Simulation summary

formula; case; theory; force pulling the O back (at 82.37 fs) [eV/Å]
initially bare Ge(100), with buckled dimers (p(2×2)), then modified (added O: 0.8 per nm²); recoil ejection of O from the surface, kick along the outward normal to the O atom, which has 2 O-Ge bonds to the surface and is outermost, 1.28 nm² cell at 0 K, one trajectory after a recoil of 7.036 eV; r2SCAN molecular dynamics; 0.23